Computed values

[HSE] MgRuSn (space group Fdd2): calculated band gap E_g = 0.28 eV
[GW (G0W0 from r²SCAN)] Ag(NH3)Br (space group P21/m): calculated band gap E_g = 4.34 eV
[HSE] TlIn3S5 (space group C2/m): calculated band gap E_g = 2.56 eV
[HSE] NiCrO4·H2O (space group C2/c): calculated band gap E_g = 3.31 eV
[HSE] C9H10EuNO12 (space group P-1): calculated band gap E_g = 2.94 eV
[r²SCAN] Ag2AuZn4 (space group Cmmm): calculated band gap E_g = 0.00 eV
[HSE] RbVBrCl4 (space group C2/m): calculated band gap E_g = 2.42 eV
[HSE] C8H18O12U (space group P-1): calculated band gap E_g = 4.58 eV